crystal & symmetry & system & theory & remark & result \\
\hline
CaF2 & Fm-3m & vacancy of F next to interstitial H, charge 0 & r²SCAN & the H fills the vacancy & Bader charge of Ca (mean over 4 atoms 2.4 Å from the defect's centre) 1.67 e; Bader charge of F (mean over 6 atoms 2.7 Å from the defect's centre) -0.85 e; Bader charge of F (mean over 5 atoms 3.8 Å from the defect's centre) -0.85 e \\
GaN & P6$_{3}$mc & Ca replacing Ga at the I$_{2}$ fault, (0001) plane,, q = -1 & r²SCAN & - & Bader charge of Ca (on the site nearest the fault plane) 1.43 e; distance from Ca to its nearest atom (on the site nearest the fault plane) 2.211 Å; Bader charge of Ca (far from the fault) 1.44 e; distance from Ca to its nearest atom (far from the fault) 2.215 Å \\